Computed values

rev-vdW-DF2 predicts that the reaction CH3C(O)CC(CH3)O* → CH3CCC(CH3)O* + O* on Co/Si-terminated CoSi2(110) has a length of the breaking C-O bond in the transition state of 1.72 Å, a rigid-slab imaginary frequency at the first-order saddle point, given as a positive number of 345 1/cm, a net adsorbate charge at the transition state from Bader analysis of -2.14 e and a zero-point energy contribution to the forward activation barrier of -0.05 eV. rev-vdW-DF2 predicts that the reaction CH3OH* → CH3* + OH* on Ru(10-15) precovered with 0.6 cymene per nm² (1.69 nm² cell, cymene: p-cymene) (remark: the search may have missed a lower arrangement of the layer) has a length of the breaking C-O bond in the transition state of 1.87 Å, a rigid-slab imaginary frequency at the first-order saddle point, given as a positive number of 622 1/cm, a net adsorbate charge at the transition state from Bader analysis of -0.22 e and a zero-point energy contribution to the forward activation barrier of -0.15 eV. rev-vdW-DF2 predicts that the reaction CH3OH* → CH3* + OH* on Mo(110) precovered with 1.1 PhMe per nm² (periodic surface cell of 1.75 square nanometres) has a length of the breaking C-O bond in the transition state of 2.14 Å, a rigid-slab imaginary frequency at the first-order saddle point, given as a positive number of 384 1/cm, a net adsorbate charge at the transition state from Bader analysis of -0.46 e and a zero-point energy contribution to the forward activation barrier of -0.16 eV.